Computed values

1. two-atom system of uncharged Ge and Xe in free space, positive sign corresponds to δ+ on Xe, lowest electronic state obtained: scalar-relativistic r2SCAN dipole moment at a separation of 1.3 Å 3.50 D, dipole moment at a separation of 1.4 Å 3.70 D, dipole moment at a separation of 1.5 Å 3.86 D, dipole moment at a separation of 1.6 Å 3.97 D, dipole moment at a separation of 1.8 Å 3.98 D, dipole moment at a separation of 2 Å 3.78 D
2. gaseous SnH3Ph: PBE0-D3(BJ) total dipole moment 0.80 D, highest occupied molecular orbital eigenvalue, ε_HOMO -7.38 eV, calculated frontier orbital energy gap 6.77 eV, E_ZPVE 290.0 kJ/mol, S°(298 K) 379 J/(mol K), harmonic wavenumber of the most intense infrared absorption 1934 1/cm
3. gaseous Sb(nPr)3: PBE0-D3(BJ) total dipole moment 0.87 D, highest occupied molecular orbital eigenvalue, ε_HOMO -6.18 eV, calculated frontier orbital energy gap 5.97 eV, E_ZPVE 737.8 kJ/mol, S°(298 K) 518 J/(mol K), harmonic wavenumber of the most intense infrared absorption 3115 1/cm
4. two-atom system of uncharged O and Ne in free space, positive sign corresponds to δ+ on Ne, lowest electronic state obtained: scalar-relativistic r2SCAN dipole moment at a separation of 0.3 Å -1.33 D, dipole moment at a separation of 0.35 Å -1.10 D, dipole moment at a separation of 0.4 Å -1.41 D, dipole moment at a separation of 0.45 Å -1.40 D, dipole moment at a separation of 0.5 Å -0.05 D, dipole moment at a separation of 0.6 Å 5.50 D
5. gaseous RuCp(dmpd), name: (cyclopentadienyl)(2,4-dimethylpentadienyl)ruthenium: ωB97M-V without VV10//ωB97X-D3(BJ) permanent electric dipole moment 1.28 D
6. gaseous Cr(dmamp)3, dmamp: 1-dimethylamino-2-methyl-2-propoxo: PBE0-D3(BJ) total dipole moment 3.18 D, highest occupied molecular orbital eigenvalue, ε_HOMO -5.12 eV, calculated frontier orbital energy gap 4.72 eV, E_ZPVE 1588.1 kJ/mol, S°(298 K) 770 J/(mol K), harmonic wavenumber of the most intense infrared absorption 3019 1/cm
7. gaseous Ga(dmae)2Cl, from the crystal with space group Pna21, 4 formula units per primitive cell, an ordered model of a disordered crystal: rev-vdW-DF2 dipole moment magnitude 2.59 D, lowest harmonic frequency 46 1/cm, mean Ga–Cl bond distance 2.238 Å, mean Ga–O bond distance 1.865 Å, mean Ga–N bond distance 2.183 Å
8. two-atom system of uncharged Si and P in free space, positive sign corresponds to δ+ on P, lowest electronic state obtained: scalar-relativistic r2SCAN dipole moment at a separation of 0.125 Å 0.59 D, dipole moment at a separation of 0.15 Å 0.61 D, dipole moment at a separation of 0.2 Å 0.66 D, dipole moment at a separation of 0.25 Å 0.67 D, dipole moment at a separation of 0.3 Å 0.36 D, dipole moment at a separation of 0.35 Å 0.27 D
9. gaseous SnF(NH2)2, name: diamidofluorotin: ωB97M-V without VV10//ωB97X-D3(BJ) permanent electric dipole moment 3.55 D
10. gaseous [BaEt2]2: PBE0-D3(BJ) total dipole moment 0.43 D, highest occupied molecular orbital eigenvalue, ε_HOMO -4.32 eV, calculated frontier orbital energy gap 3.51 eV, E_ZPVE 653.5 kJ/mol, S°(298 K) 603 J/(mol K), harmonic wavenumber of the most intense infrared absorption 3008 1/cm
11. gaseous W(CO)2(NO), name: dicarbonyl(nitrosyl)tungsten: ωB97M-V without VV10//ωB97X-D3(BJ) permanent electric dipole moment 5.26 D
12. an isolated pair of neutral K and Sc atoms, lowest electronic state found, positive if the Sc end is positive: scalar-relativistic r2SCAN dipole moment at a separation of 1.8 Å -2.61 D, dipole moment at a separation of 2 Å -3.45 D, dipole moment at a separation of 2.2 Å -4.28 D, dipole moment at a separation of 2.4 Å -4.84 D, dipole moment at a separation of 2.6 Å -5.24 D, dipole moment at a separation of 2.8 Å -5.56 D